{"compound": "BiRh3Te5", "space_group": "P2/m", "method": "DFT (r2SCAN)", "density of states at the Fermi energy including spin-orbit interaction [per eV per atom]": 0.58}
{"compound": "Y6Si2SbTe3", "space_group": "C2/m", "method": "r²SCAN+rVV10", "density of states at the Fermi energy including spin-orbit interaction [per eV per atom]": 0.20}
{"compound": "Sr12Au6N", "space_group": "No. 148", "method": "DFT (r2SCAN)", "density of states at the Fermi energy including spin-orbit interaction [per eV per atom]": 0.51}
{"compound": "Y2ScHf3N6", "space_group": "No. 12", "method": "DFT (r2SCAN)", "density of states at the Fermi energy including spin-orbit interaction [per eV per atom]": 0.22, "binding energy per atom relative to free atoms (SOC included) [eV atom⁻¹]": 6.92}
{"compound": "La2Ir3CuAs4", "space_group": "No. 115", "method": "DFT (r2SCAN)", "density of states at the Fermi energy including spin-orbit interaction [per eV per atom]": 0.49}
{"compound": "La2TiZnSb2O2", "space_group": "P-4m2", "method": "DFT (r2SCAN)", "density of states at the Fermi energy including spin-orbit interaction [per eV per atom]": 0.42}
{"compound": "TaVMn2Fe2Ge2", "space_group": "No. 115", "method": "DFT (r2SCAN)", "density of states at the Fermi energy including spin-orbit interaction [per eV per atom]": 0.56}
{"compound": "NiAuZn", "space_group": "No. 11", "method": "DFT (r2SCAN)", "density of states at the Fermi energy including spin-orbit interaction [per eV per atom]": 0.43}
{"compound": "SrIr2In2", "space_group": "No. 139", "method": "DFT (r2SCAN)", "density of states at the Fermi energy including spin-orbit interaction [per eV per atom]": 0.41}
{"compound": "ThCoSiC", "space_group": "P4/nmm", "method": "DFT (r2SCAN)", "density of states at the Fermi energy including spin-orbit interaction [per eV per atom]": 0.42}
{"compound": "YPt2GaGe", "space_group": "No. 129", "method": "DFT (r2SCAN)", "density of states at the Fermi energy including spin-orbit interaction [per eV per atom]": 0.44}
{"compound": "Zr2Au", "space_group": "No. 139", "method": "DFT (r2SCAN)", "density of states at the Fermi energy including spin-orbit interaction [per eV per atom]": 0.43}
{"compound": "Ca4IrSb", "space_group": "No. 15", "method": "DFT (r2SCAN)", "density of states at the Fermi energy including spin-orbit interaction [per eV per atom]": 0.41}
{"compound": "AlTa6C3S6", "space_group": "No. 12", "method": "DFT (r2SCAN)", "density of states at the Fermi energy including spin-orbit interaction [per eV per atom]": 0.25, "binding energy per atom relative to free atoms (SOC included) [eV atom⁻¹]": 6.59}
{"compound": "MgTa3S6", "space_group": "P6322", "method": "DFT (r2SCAN)", "density of states at the Fermi energy including spin-orbit interaction [per eV per atom]": 0.30, "binding energy per atom relative to free atoms (SOC included) [eV atom⁻¹]": 5.56}
{"compound": "YPtAl2", "space_group": "No. 63", "method": "DFT (r2SCAN)", "density of states at the Fermi energy including spin-orbit interaction [per eV per atom]": 0.34, "binding energy per atom relative to free atoms (SOC included) [eV atom⁻¹]": 5.18}